Simulation summary

According to HISS, a complex of Sr replacing Hf and an O monovacancy in baddeleyite-type HfO2 (O site with 3 Hf ligands, mean bond length 2.08 Å, net spin moment 0 μB when the charge is 0 and 1 μB when it is -1) (remark: such values missed their lab check) has a reorganization energy in charge state 0, from the optimized geometry of charge state -1 of 1.41 eV, a Huang-Rhys parameter for charge state 0, from the relaxed geometry of charge state -1 of 45, an effective vibrational quantum ħΩ at charge 0 along the generalized coordinate Q between charge states 0 and -1 of 27 meV, a reorganization energy in charge state -1, from the optimized geometry of charge state 0 of 1.46 eV, a Huang-Rhys parameter for charge state -1, from the relaxed geometry of charge state 0 of 43 and an effective vibrational quantum ħΩ at charge -1 along the generalized coordinate Q between charge states 0 and -1 of 29 meV.